DFT results

r2SCAN+rVV10 gives C14H20N2NiO8S2 (space group P-1) a nearest neighbours (H–O) of 0.98 Å, a nearest neighbours (H–C) of 1.08 Å, a nearest neighbours (C–O) of 1.26 Å, a nearest neighbours (N–C) of 1.34 Å, a nearest neighbours (C–C) of 1.38 Å and a nearest neighbours (C–S) of 1.74 Å.
r²SCAN predicts that Ti6GaC (space group R-3) has an energy of formation of -0.38 eV per atom.
r²SCAN gives cubic Nb3NiAl2N (space group Fd-3m) a nearest neighbours (Nb–N) of 2.16 Å and a nearest neighbours (Ni–Al) of 2.49 Å.
r2SCAN+rVV10 predicts that monoclinic LaSbO3 (space group P21/m) has a gap slope with pressure of -470 meV/GPa, a computed gap slope with log volume of 21.2 eV, a computed least direct gap slope with log volume of 19.1 eV and a hydrostatic bulk modulus of 45.2 GPa.